Ba2AlSbS5 [Pnma]
functional: r²SCAN+rVV10
principal component of the electric field gradient at the barium site: -2.42 ×10²¹ V/m²
Ba quadrupolar asymmetry parameter ηQ: 0.88
magnitude of the Ba quadrupole coupling constant: 13.8 MHz
highest nuclear quadrupole resonance frequency of barium: 7.74 MHz
principal component of the electric field gradient at the aluminum site: 1.60 ×10²¹ V/m²
Al quadrupolar asymmetry parameter ηQ: 0.90

La₂AlCrO₆ [C2/m, #12]
functional: r²SCAN+U
principal component of the electric field gradient at the lanthanum site: -6.81 ×10²¹ V/m²
La quadrupolar asymmetry parameter ηQ: 0.70
magnitude of the La quadrupole coupling constant: 33.9 MHz
highest nuclear quadrupole resonance frequency of lanthanum: 6.89 MHz
principal component of the electric field gradient at the aluminum site: 0.09 ×10²¹ V/m²
Al quadrupolar asymmetry parameter ηQ: 0.80

Cs2Rb3TlI6 [C2/m]
functional: r²SCAN+rVV10
principal component of the electric field gradient at the cesium site: 0.90 ×10²¹ V/m²
Cs quadrupolar asymmetry parameter ηQ: 0.94
magnitude of the Cs quadrupole coupling constant: 0.075 MHz
highest nuclear quadrupole resonance frequency of cesium: 0.014 MHz
principal component of the electric field gradient at the thallium site: 1.48 ×10²¹ V/m²
Tl quadrupolar asymmetry parameter ηQ: 0.76

Na2SrNpF8 [I-4m2]
functional: r²SCAN+U
principal component of the electric field gradient at the strontium site: -1.72 ×10²¹ V/m²
Sr quadrupolar asymmetry parameter ηQ: 0.00
magnitude of the Sr quadrupole coupling constant: 12.7 MHz
highest nuclear quadrupole resonance frequency of strontium: 2.11 MHz
principal component of the electric field gradient at the fluorine site: 3.91 ×10²¹ V/m²
F quadrupolar asymmetry parameter ηQ: 0.09

Cs₃Sc₃NpS₈ [R3̄m, #166]
functional: r²SCAN+rVV10
principal component of the electric field gradient at the cesium site: -17.0 ×10²¹ V/m²
Cs quadrupolar asymmetry parameter ηQ: 0.59
magnitude of the Cs quadrupole coupling constant: 1.41 MHz
highest nuclear quadrupole resonance frequency of cesium: 0.291 MHz
principal component of the electric field gradient at the scandium site: -0.54 ×10²¹ V/m²
Sc quadrupolar asymmetry parameter ηQ: 0.95

TlBaMnBr₅ [C2/c, #15]
functional: r²SCAN+U+rVV10
principal component of the electric field gradient at the thallium site: 14.2 ×10²¹ V/m²
Tl quadrupolar asymmetry parameter ηQ: 0.45
principal component of the electric field gradient at the barium site: -8.97 ×10²¹ V/m²
Ba quadrupolar asymmetry parameter ηQ: 0.38
magnitude of the Ba quadrupole coupling constant: 51.2 MHz
highest nuclear quadrupole resonance frequency of barium: 26.2 MHz

Na3MoO4F [Pnma]
functional: DFT (r2SCAN)
principal component of the electric field gradient at the molybdenum site: -0.33 ×10²¹ V/m²
Mo quadrupolar asymmetry parameter ηQ: 0.62
magnitude of the Mo quadrupole coupling constant: 0.173 MHz
highest nuclear quadrupole resonance frequency of molybdenum: 0.049 MHz
principal component of the electric field gradient at the fluorine site: -1.76 ×10²¹ V/m²
F quadrupolar asymmetry parameter ηQ: 0.06

Sr₃YPt₈ [R3m, #160]
functional: DFT (r2SCAN)
principal component of the electric field gradient at the yttrium site: 0.16 ×10²¹ V/m²
Y quadrupolar asymmetry parameter ηQ: 0.00

C₇H₁₁NO₄ [P2₁, #4]
functional: r²SCAN+rVV10
principal component of the electric field gradient at the nitrogen site: -7.51 ×10²¹ V/m²
N quadrupolar asymmetry parameter ηQ: 0.20
magnitude of the N quadrupole coupling constant: 3.71 MHz
highest nuclear quadrupole resonance frequency of nitrogen: 2.97 MHz

CaV₃O(PO₄)₃ [P2₁, #4]
functional: r²SCAN+U
principal component of the electric field gradient at the calcium site: -1.65 ×10²¹ V/m²
Ca quadrupolar asymmetry parameter ηQ: 0.81
magnitude of the Ca quadrupole coupling constant: 1.63 MHz
highest nuclear quadrupole resonance frequency of calcium: 0.325 MHz

Hf₂NiRhCu₂Al₂ [P4̄m2, #115]
functional: DFT (r2SCAN)
principal component of the electric field gradient at the aluminum site: -0.16 ×10²¹ V/m²
Al quadrupolar asymmetry parameter ηQ: 0.33
magnitude of the Al quadrupole coupling constant: 0.567 MHz
highest nuclear quadrupole resonance frequency of aluminum: 0.167 MHz

Ca₂SnSe₄ [Pbam, #55]
functional: r²SCAN+rVV10
principal component of the electric field gradient at the calcium site: 1.73 ×10²¹ V/m²
Ca quadrupolar asymmetry parameter ηQ: 0.83
magnitude of the Ca quadrupole coupling constant: 1.71 MHz
highest nuclear quadrupole resonance frequency of calcium: 0.339 MHz
principal component of the electric field gradient at the tin site: -10.6 ×10²¹ V/m²
Sn quadrupolar asymmetry parameter ηQ: 0.16

CrTa₂O₅N [Cmmm, #65]
functional: r²SCAN+U
principal component of the electric field gradient at the nitrogen site: -2.30 ×10²¹ V/m²
N quadrupolar asymmetry parameter ηQ: 0.46
magnitude of the N quadrupole coupling constant: 1.14 MHz
highest nuclear quadrupole resonance frequency of nitrogen: 0.982 MHz

SrAg2InAl [Imm2]
functional: DFT (r2SCAN)
principal component of the electric field gradient at the strontium site: -2.40 ×10²¹ V/m²
Sr quadrupolar asymmetry parameter ηQ: 0.26
magnitude of the Sr quadrupole coupling constant: 17.7 MHz
highest nuclear quadrupole resonance frequency of strontium: 2.93 MHz
principal component of the electric field gradient at the indium site: 6.07 ×10²¹ V/m²
In quadrupolar asymmetry parameter ηQ: 0.21

MnPd₂Cu [I4/mmm, #139]
functional: DFT (r2SCAN)
principal component of the electric field gradient at the manganese site: -1.16 ×10²¹ V/m²
Mn quadrupolar asymmetry parameter ηQ: 0.00
magnitude of the Mn quadrupole coupling constant: 9.26 MHz
highest nuclear quadrupole resonance frequency of manganese: 2.78 MHz
principal component of the electric field gradient at the palladium site: 5.24 ×10²¹ V/m²
Pd quadrupolar asymmetry parameter ηQ: 0.00

Y₈SiSe₄S₃ [R3̄m, #166]
functional: DFT (r2SCAN)
principal component of the electric field gradient at the silicon site: -0.05 ×10²¹ V/m²
Si quadrupolar asymmetry parameter ηQ: 0.00
principal component of the electric field gradient at the sulfur site: -0.91 ×10²¹ V/m²
S quadrupolar asymmetry parameter ηQ: 0.35
magnitude of the S quadrupole coupling constant: 1.53 MHz
highest nuclear quadrupole resonance frequency of sulfur: 0.779 MHz

La2Pt8Ge [Amm2]
functional: DFT (r2SCAN)
principal component of the electric field gradient at the lanthanum site: 5.48 ×10²¹ V/m²
La quadrupolar asymmetry parameter ηQ: 0.57
magnitude of the La quadrupole coupling constant: 27.3 MHz
highest nuclear quadrupole resonance frequency of lanthanum: 5.65 MHz
principal component of the electric field gradient at the germanium site: 6.65 ×10²¹ V/m²
Ge quadrupolar asymmetry parameter ηQ: 0.95

Ca₂MgSnN [P4/mmm, #123]
functional: DFT (r2SCAN)
principal component of the electric field gradient at the calcium site: -5.46 ×10²¹ V/m²
Ca quadrupolar asymmetry parameter ηQ: 0.07
magnitude of the Ca quadrupole coupling constant: 5.39 MHz
highest nuclear quadrupole resonance frequency of calcium: 1.15 MHz
principal component of the electric field gradient at the magnesium site: -5.63 ×10²¹ V/m²
Mg quadrupolar asymmetry parameter ηQ: 0.00

Ta₂Mn₃Os [R3̄m, #166]
functional: DFT (r2SCAN)
principal component of the electric field gradient at the tantalum site: 2.58 ×10²¹ V/m²
Ta quadrupolar asymmetry parameter ηQ: 0.00
magnitude of the Ta quadrupole coupling constant: 198 MHz
highest nuclear quadrupole resonance frequency of tantalum: 42.4 MHz
principal component of the electric field gradient at the manganese site: -2.38 ×10²¹ V/m²
Mn quadrupolar asymmetry parameter ηQ: 0.31

Na₃GaS₃ [P2₁/c, #14]
functional: DFT (r2SCAN)
principal component of the electric field gradient at the gallium site: 5.15 ×10²¹ V/m²
Ga quadrupolar asymmetry parameter ηQ: 0.62
magnitude of the Ga quadrupole coupling constant: 21.3 MHz
highest nuclear quadrupole resonance frequency of gallium: 11.3 MHz

GaOF [P2₁/c, #14]
functional: DFT (r2SCAN)
principal component of the electric field gradient at the gallium site: -6.11 ×10²¹ V/m²
Ga quadrupolar asymmetry parameter ηQ: 0.44
magnitude of the Ga quadrupole coupling constant: 25.3 MHz
highest nuclear quadrupole resonance frequency of gallium: 13.0 MHz
principal component of the electric field gradient at the oxygen site: -9.27 ×10²¹ V/m²
O quadrupolar asymmetry parameter ηQ: 0.49

C₁₁H₈BrN₃O [P1̄, #2]
functional: r²SCAN+rVV10
principal component of the electric field gradient at the oxygen site: -15.7 ×10²¹ V/m²
O quadrupolar asymmetry parameter ηQ: 0.13
magnitude of the O quadrupole coupling constant: 9.73 MHz
highest nuclear quadrupole resonance frequency of oxygen: 2.91 MHz
principal component of the electric field gradient at the bromine site: 73.5 ×10²¹ V/m²
Br quadrupolar asymmetry parameter ηQ: 0.07

SrBiO₂Cl [Cmcm, #63]
functional: DFT (r2SCAN)
principal component of the electric field gradient at the chlorine site: -1.31 ×10²¹ V/m²
Cl quadrupolar asymmetry parameter ηQ: 0.00
magnitude of the Cl quadrupole coupling constant: 2.58 MHz
highest nuclear quadrupole resonance frequency of chlorine: 1.29 MHz

MgAg₃Ga₆ [Cmc2₁, #36]
functional: DFT (r2SCAN)
principal component of the electric field gradient at the magnesium site: 0.93 ×10²¹ V/m²
Mg quadrupolar asymmetry parameter ηQ: 0.95
magnitude of the Mg quadrupole coupling constant: 4.50 MHz
highest nuclear quadrupole resonance frequency of magnesium: 1.20 MHz